Calculated properties

Formula; Theory; n-SBH [eV]
MgSiN2(010)–Rh(111) interface; r2SCAN+rVV10 with HSE06 band edges; 3.15